DFT results

| Formula | Symmetry | Method | Result |
|---|---|---|---|
| Pt5Zn2Sn | Pbam | DFT (r2SCAN) | unscreened Drude plasma energy 2.92 eV; minimum unscreened plasma energy over polarizations 2.71 eV; Q_LSP (−ε′/ε″) at 633 nm 0.49; solar-weighted absorptance of an optically thick sample 35 %; T_vis of a 10 nm film 17 %; hyperbolic bandwidth 0.00 eV |
| Ti5Rh6Zn | Immm | DFT (r2SCAN) | unscreened Drude plasma energy 4.16 eV; minimum unscreened plasma energy over polarizations 2.80 eV; lowest plasmon frequency 11.59 eV; solar-weighted absorptance of an optically thick sample 43 %; T_vis of a 10 nm film 22 %; hyperbolic bandwidth 0.00 eV |
| Pd5Cu2Sn | I4/mmm | DFT (r2SCAN) | unscreened Drude plasma energy 3.93 eV; Q_LSP (−ε′/ε″) at 633 nm 0.47; solar-weighted absorptance of an optically thick sample 36 %; T_vis of a 10 nm film 28 %; hyperbolic bandwidth 0.00 eV; average interband ε₂ between 800 and 2500 nm 51 |
| Sc4Ru3Cu | P4/mmm | DFT (r2SCAN) | unscreened Drude plasma energy 4.73 eV; minimum unscreened plasma energy over polarizations 4.54 eV; lowest plasmon frequency 11.44 eV; Q_LSP (−ε′/ε″) at 633 nm 0.10; solar-weighted absorptance of an optically thick sample 41 %; T_vis of a 10 nm film 32 % |
| NaCl-type americium monophosphide | - | DFT (r2SCAN) | unscreened Drude plasma energy 3.06 eV; lowest plasmon frequency 12.34 eV; solar-weighted absorptance of an optically thick sample 63 %; T_vis of a 10 nm film 51 %; average interband ε₂ between 800 and 2500 nm 10 |
| ScNi2In | Pmma | DFT (r2SCAN) | unscreened Drude plasma energy 4.25 eV; minimum unscreened plasma energy over polarizations 3.62 eV; lowest plasmon frequency 12.52 eV; Q_LSP (−ε′/ε″) at 633 nm 0.21; solar-weighted absorptance of an optically thick sample 39 %; T_vis of a 10 nm film 25 % |
| Y2C2Te | C2/c | DFT (r2SCAN) | unscreened Drude plasma energy 1.79 eV; minimum unscreened plasma energy over polarizations 1.06 eV; lowest plasmon frequency 15.46 eV; solar-weighted absorptance of an optically thick sample 58 %; T_vis of a 10 nm film 60 %; hyperbolic bandwidth 0.83 eV |
| TbPt2Ge2 | P4/nmm | DFT (r2SCAN) | unscreened Drude plasma energy 4.89 eV; minimum unscreened plasma energy over polarizations 3.49 eV; Q_LSP (−ε′/ε″) at 633 nm 0.30; solar-weighted absorptance of an optically thick sample 42 %; T_vis of a 10 nm film 40 %; average interband ε₂ between 800 and 2500 nm 29 |
| HfTiCoCu | F-43m | DFT (r2SCAN) | unscreened Drude plasma energy 4.02 eV; lowest plasmon frequency 14.69 eV; solar-weighted absorptance of an optically thick sample 45 %; T_vis of a 10 nm film 36 %; average interband ε₂ between 800 and 2500 nm 39 |
| BaOsO3 | Pm-3m | DFT (r2SCAN) | unscreened Drude plasma energy 3.03 eV; lowest plasmon frequency 1.58 eV; extent of the optically clear region above the plasmon energy 1.79 eV; solar-weighted absorptance of an optically thick sample 57 %; T_vis of a 10 nm film 93 %; average interband ε₂ between 800 and 2500 nm 14 |
| monoclinic Nb6C5 | C2/m | DFT (r2SCAN) | unscreened Drude plasma energy 3.74 eV; minimum unscreened plasma energy over polarizations 3.37 eV; lowest plasmon frequency 23.03 eV; Q_LSP (−ε′/ε″) at 633 nm 0.10; solar-weighted absorptance of an optically thick sample 40 %; T_vis of a 10 nm film 20 % |
| NiPdZn4 | C2/m | DFT (r2SCAN) | unscreened Drude plasma energy 7.36 eV; minimum unscreened plasma energy over polarizations 5.91 eV; lowest plasmon frequency 13.63 eV; Q_LSP (−ε′/ε″) at 633 nm 0.48; solar-weighted absorptance of an optically thick sample 30 %; T_vis of a 10 nm film 31 % |
| Ag7Ga5 | C2/m | DFT (r2SCAN) | unscreened Drude plasma energy 6.20 eV; minimum unscreened plasma energy over polarizations 5.89 eV; lowest plasmon frequency 10.95 eV; Q_LSP (−ε′/ε″) at 633 nm 0.95; solar-weighted absorptance of an optically thick sample 21 %; T_vis of a 10 nm film 18 % |
| Mg4IrZn | I4/mcm | DFT (r2SCAN) | unscreened Drude plasma energy 5.71 eV; minimum unscreened plasma energy over polarizations 5.07 eV; lowest plasmon frequency 12.05 eV; Q_LSP (−ε′/ε″) at 633 nm 0.56; solar-weighted absorptance of an optically thick sample 32 %; T_vis of a 10 nm film 31 % |
| PtAl4Ge | P4/mmm | DFT (r2SCAN) | unscreened Drude plasma energy 4.02 eV; minimum unscreened plasma energy over polarizations 3.96 eV; lowest plasmon frequency 16.87 eV; solar-weighted absorptance of an optically thick sample 49 %; T_vis of a 10 nm film 23 %; hyperbolic bandwidth 0.00 eV |
| Mg2RhGa3 | P63/mmc | DFT (r2SCAN) | unscreened Drude plasma energy 5.29 eV; minimum unscreened plasma energy over polarizations 5.11 eV; lowest plasmon frequency 15.03 eV; Q_LSP (−ε′/ε″) at 633 nm 0.04; solar-weighted absorptance of an optically thick sample 39 %; T_vis of a 10 nm film 19 % |
| CaCuP | P-6m2 | DFT (r2SCAN) | unscreened Drude plasma energy 2.69 eV; minimum unscreened plasma energy over polarizations 2.12 eV; lowest plasmon frequency 0.92 eV; extent of the optically clear region above the plasmon energy 0.80 eV; solar-weighted absorptance of an optically thick sample 65 %; T_vis of a 10 nm film 33 % |
| Ba2Pt4ZnSn3 | P-4m2 | DFT (r2SCAN) | unscreened Drude plasma energy 4.12 eV; minimum unscreened plasma energy over polarizations 3.14 eV; lowest plasmon frequency 11.64 eV; Q_LSP (−ε′/ε″) at 633 nm 0.39; solar-weighted absorptance of an optically thick sample 40 %; T_vis of a 10 nm film 34 % |
| Sc2Pd2Ga3Ge | Cm | DFT (r2SCAN) | unscreened Drude plasma energy 3.47 eV; minimum unscreened plasma energy over polarizations 2.50 eV; lowest plasmon frequency 14.09 eV; solar-weighted absorptance of an optically thick sample 45 %; T_vis of a 10 nm film 23 %; hyperbolic bandwidth 0.00 eV |
| La6InAl | P4/mmm | DFT (r2SCAN) | unscreened Drude plasma energy 3.60 eV; lowest plasmon frequency 9.82 eV; Q_LSP (−ε′/ε″) at 633 nm 0.49; solar-weighted absorptance of an optically thick sample 34 %; T_vis of a 10 nm film 19 %; hyperbolic bandwidth 0.00 eV |
| Mg5Au4Sn | P4/mmm | DFT (r2SCAN) | unscreened Drude plasma energy 8.15 eV; minimum unscreened plasma energy over polarizations 6.97 eV; lowest plasmon frequency 9.26 eV; Q_LSP (−ε′/ε″) at 633 nm 2.3; solar-weighted absorptance of an optically thick sample 13 %; T_vis of a 10 nm film 25 % |
| Hf3AlB8 | P6/mmm | DFT (r2SCAN) | unscreened Drude plasma energy 4.04 eV; minimum unscreened plasma energy over polarizations 3.58 eV; lowest plasmon frequency 22.54 eV; solar-weighted absorptance of an optically thick sample 46 %; T_vis of a 10 nm film 24 %; hyperbolic bandwidth 0.00 eV |
| MnFeRhSi | F-43m | DFT (r2SCAN) | unscreened Drude plasma energy 2.26 eV; lowest plasmon frequency 19.88 eV; solar-weighted absorptance of an optically thick sample 46 %; T_vis of a 10 nm film 21 %; average interband ε₂ between 800 and 2500 nm 37 |
| SrRh2SnBi | P4/nmm | DFT (r2SCAN) | unscreened Drude plasma energy 3.82 eV; minimum unscreened plasma energy over polarizations 2.92 eV; lowest plasmon frequency 11.45 eV; Q_LSP (−ε′/ε″) at 633 nm 0.25; solar-weighted absorptance of an optically thick sample 41 %; T_vis of a 10 nm film 38 % |